tetragonal Cl$_5$NRb$_2$W (I4/mmm, tetragonal) / r2SCAN+rVV10 / density: 3.71 g/cc / decomposition energy (negative if stable): 2 meV atom⁻¹ / cohesive energy: 3.97 eV per atom
DyI3 (R-3) / rev-vdW-DF2 / density: 5.42 g/cc / decomposition energy (negative if stable): -195 meV atom⁻¹
CoGeO4 (Cmmm) / r²SCAN / density: 6.01 g/cc / decomposition energy (negative if stable): 50 meV atom⁻¹ / cohesive energy: 4.74 eV per atom / electronic density of states at the Fermi level N(E$_F$): 0.08 per eV per atom
monoclinic CaFeNiO$_6$Sm (Pc, monoclinic) / r2SCAN+U / density: 6.13 g/cc / decomposition energy (negative if stable): -2 meV atom⁻¹